Calculated properties

DD-RSH-CAM gives substitutional Pd on the Hf site in CdI2-type HfS₂ (remark: a lower state may be missing) an emission width at 300 K (hole capture at charge -1) of 0.45 eV.
DD-RSH-CAM gives substitutional Mo on the Zn site in ordered Mg₀.₂₅Zn₀.₇₅Se in P4̄3m (chemically ordered alloy) an emission width at 300 K (hole capture at charge 0) of 0.35 eV.
HSE06 predicts that substitutional Zr on the Cd site in ordered Mg₀.₇₅Cd₀.₂₅Te in P4̄3m (chemically ordered alloy) has an emission width at 300 K (electron capture at charge +2) of 0.31 eV.
HSE06 gives interstitial Ru in rhombohedral TiBaO₃ in R3m (remark: a lower state may be missing; this method missed its lab check on levels) an emission width at 300 K (hole capture at charge +2) of 0.68 eV.